Computed values

- Al0.8125Ga0.1875P/Al0.3125Ga0.6875As0.0625P0.9375 heterojunction, (001) orientation, at the in-plane lattice constant of GaP: HSE06+SOC electron barrier from the first layer into the second 0.302 eV, hole barrier from the first layer into the second -0.360 eV, calculated first layer's gap 2.208 eV, calculated second layer's gap 2.150 eV
- Si/Si0.8125Ge0.09375Sn0.09375 heterojunction, (001) orientation, at the in-plane lattice constant of Si: HSE06+SOC electron barrier from the first layer into the second -0.001 eV, hole barrier from the first layer into the second -0.507 eV, calculated first layer's gap 1.123 eV, calculated second layer's gap 0.614 eV